BaMoSe₃ (P6₃/mmc) / r2SCAN+SOC / average DOS within approximately ±0.2 eV of the Fermi level 0.404 states/eV per atom / maximum spin magnetic moment on a single atom 1.401 Bohr magnetons / magnitude of the largest atomic orbital magnetic moment 0.045 Bohr magnetons
LaNiO₆I (P312) / HISS (remark: without LO-TO splitting) / highest phonon wavenumber at q = 0 (without LO–TO splitting) 796 1/cm
γ-GaSe (R3m) / HLE17 / hole effective mass (harmonic mean over directions) 0.449 m_e [expt.: GaSe (phase not stated): hole mass = 0.5 m_e (density-of-states, approximate value, p-type, Hall constant)]
VFeIrNi (Pmmm) / r²SCAN (remark: doubtful) / formation enthalpy -0.34 eV/atom
CrPt3 (I4/mmm) / mBEEF / total magnetic moment per atom 0.69 μB per atom [expt.: CrPt3 (Cu3Au type, Pm-3m): saturation moment per atom = 0.545 μB (0 K, ordered state)]
Hf₈NiGe₃ (P422), [100]–[001] shear strain: +4.5% / TM / average DOS within approximately ±0.4 eV of the Fermi level 0.790 states/eV per atom
Bi2YInO6 (Pc), -1.2% biaxial strain in the (001) plane / GGA-PBEsol / energy relative to the unstrained structure 2.519 meV per atom / average in-plane stress (tensile positive) -2.210 GPa
URuSb₂ (P4/nmm) / LDA / average DOS within approximately ±0.2 eV of the Fermi level 1.574 states/eV per atom / spin polarisation of the electronic states near the Fermi level 55.67 % / maximum spin magnetic moment on a single atom 1.027 Bohr magnetons
Ta₂MoWSi₂C₆ (Cm), (001) plane strained biaxially by +2.4% / r²SCAN / average DOS within approximately ±0.4 eV of the Fermi level 0.397 states/eV per atom / energy relative to the unstrained structure 16.02 meV per atom / average in-plane stress (tensile positive) 8.507 GPa
Y₂Pd₆Al (C2/m) / SG4 / average DOS within approximately ±0.2 eV of the Fermi level 0.351 states/eV per atom
FeRh₂Pt₃ (P3m1) / PBEsol+DMFT / calculated VBM–CBM gap 0.00 eV
Si₆H₁₂N₃OP (R3m) / rVV10 (remark: doubtful) / hole effective mass (harmonic mean over directions) 7.341 m_e
BaSrAg₂Sb₂ (P3̄m1) / r²SCAN / length of lattice vector a 4.821 angstrom / c 8.989 angstrom / D_calc 6.280 g/cm3 / mean distance to the closest neighbouring atom 3.040 angstrom
LaB4C4 (P-6m2) / PBEsol+D3(BJ) / V/N 12.6 Å^3/atom
SnAu₂SbBi₂ (Cm), pressurized to 1 GPa / r²SCAN / calculated VBM–CBM gap 0.00 eV
alpha-rhombohedral boron, +2.4% biaxial (112̄0) strain at constant perpendicular cell length / GLLB-SC / me* 0.55 m_e [expt.: unstrained B (β-rhombohedral, R-3m): electron mass = 4.5 m_e]